Crystal; Symmetry; Functional; Result
tetragonal Ta5Si3; -; r2SCAN meta-GGA; "imaginary part of the interband dielectric function at 3 eV 17; imaginary part of the interband dielectric function at 5 eV 11"
Pt3Zn2Ga; Cmmm, No. 65; r2SCAN meta-GGA; "imaginary part of the interband dielectric function at 3 eV 12; imaginary part of the interband dielectric function at 5 eV 6.2"
YCoC2; Amm2, No. 38; r2SCAN meta-GGA; "imaginary part of the interband dielectric function at 0.5 eV 6.7; imaginary part of the interband dielectric function at 0.75 eV 24; imaginary part of the interband dielectric function at 1 eV 17; imaginary part of the interband dielectric function at 1.25 eV 16; imaginary part of the interband dielectric function at 1.5 eV 12; imaginary part of the interband dielectric function at 2 eV 11"
NiAs-type NiBi; -; r2SCAN meta-GGA; "imaginary part of the interband dielectric function at 3 eV 18; imaginary part of the interband dielectric function at 5 eV 6.6"